Computed values

compound & space group & method & computed band-gap energy [eV] \\
\hline
wurtzite-stannite MgCu$_2$SiSe$_4$ & - & r2SCAN & 1.34 \\
Ga3B17N18 & Amm2 & HSE06 & 3.36 \\
Tl2Ga4Te9 & P4/m & r2SCAN & 1.01 \\
PdPtS2 & P42/m & HSE06 & 0.91 \\